Computed values

1. CoCs2F5 in No. 65, (1 1 0) face: r²SCAN E_vac − E_VBM 4.53 eV